Computed values

An O atom (bonded to 1 Ga and 3 Zn at 1.85 to 2.43 Å) in low-density a-InGaZnO4 (ρ = 5.24 g/cm³) (quenched, defect-free, sample ID 3) was studied in r2SCAN meta-GGA (remark: such values missed their lab check; a learned potential made the glass), where its ¹⁷O QCC (C_Q) equals 4.13 MHz and its quadrupolar asymmetry parameter ηQ equals 0.30.